Simulation summary

Within LAK on r²SCAN geometries, a Ga atom (bonded to 4 O at 1.82 to 1.88 Å) in amorphous form of InGaZnO₄ (defect-free, quenched sample 2) (remark: such values missed their lab check; a learned potential made the glass) is found to have a quadrupole coupling C_Q of ⁷¹Ga of 16.0 MHz.